First-principles data

Crystal; Case; Functional; Remark; Result
amorphous HfO₂ with 6.7×10¹⁴ OH/cm²; "reaction [C4H9S]* + HfCpCl3 → Cl* + [C4H9S]Hf(C5H5)Cl2 (HfCpCl3 = trichloro(cyclopentadienyl)hafnium) at a full inhibitor layer of butanethiol (bound by BuSH + OH* → C4H9S* + H2O; 3.3 per nm²), less one molecule per cell,, surface cell area 1.19 nm², p = 10 Pa"; transition-state theory on ωB97M-V//r2SCAN+rVV10; "not checked against measurements; an unconfirmed saddle; one patch of a glass that a learned potential made; with estimated vibrations"; lg(k/s⁻¹) for the reaction starting from the adsorbed state, 250 °C -1.2
TiN(100) (clean surface); "reaction [C6H6N]* + CCTBA → [C6H6N]Co2(CO)5(C6H10)* + CO (CCTBA = dicobalt hexacarbonyl tert-butylacetylene) at a full inhibitor layer of aniline (bound by aniline → C6H6N* + ½ H2; 4.5 per nm²), less one molecule per cell,, surface cell area 1.78 nm², p = 10 Pa"; transition-state theory on r2SCAN+rVV10; "not checked against measurements; from a constrained structure, not a true saddle; the final products' energy is unknown; with estimated vibrations"; "log10 of the net rate per site in s⁻¹ at 150 °C, ignoring competing reactions -27.2; log10 of the net rate per site in s⁻¹ at 250 °C, ignoring competing reactions -22.4; log10 of the net rate per site in s⁻¹ at 350 °C, ignoring competing reactions -19.1"
amorphous SiO2 with 4.1 OH per nm²; "reaction O-H* + Mn(iPr-amd)2 → O-Mn(iPr-amd)* + HiPr-amd (Mn(iPr-amd)2 = bis(N,N'-diisopropylacetamidinato)manganese) at a full inhibitor layer of (dimethylamino)trimethylsilane (bound by SiMe3(NMe2) + H* → SiC3H9* + C2H7N; 2.8 per nm²), less one molecule per cell,, 1.45 nm² cell, gas at 10 Pa"; transition-state theory on optB88-vdW//r2SCAN+rVV10; "not checked against measurements; one patch of a glass that a learned potential made; the slab has a lower form; with estimated vibrations"; "log10 kr (reverse reaction, kr in s⁻¹) at 250 °C 4.6; base-10 logarithm of the product desorption rate constant in s⁻¹ at 250 °C 11.3; log10 of the reactive sticking coefficient at 250 °C -3.7"
bare W(110); "(cyclopentadienyl)tris(dimethylamido)zirconium adsorbed on a full inhibitor layer of aniline (bound by aniline → C6H6N* + ½ H2; 2.7 per nm²), less one molecule per cell,, 1.48 nm² cell"; r2SCAN+rVV10; not checked against measurements; energy change on adsorption of the intact molecule (negative if bound) -1.77 eV
bare Ru(0001) surface; "reaction TiBr4 → TiBr3* + Br* at a full inhibitor layer of (dimethylamino)trimethylsilane (bound by SiMe3(NMe2) → SiC5H14N* + ½ H2; 1.9 per nm²), 1.57 nm² supercell"; r2SCAN+rVV10; the inhibitors move aside, over an unknown barrier; "net Bader charge of the reacting Ti atom at the TS 1.59 e; net Bader charge of the reacting Br atom at the TS -0.44 e"
bare Cu(111) surface; "reaction Ru(dmpd)2 → C14H21Ru* + H* (by C-H scission; Ru(dmpd)2 = bis(2,4-dimethylpentadienyl)ruthenium), 1.48 nm² supercell"; optB88-vdW//r2SCAN+rVV10; not checked against measurements; reaction energy from the separated reactants to the adsorbed products -0.17 eV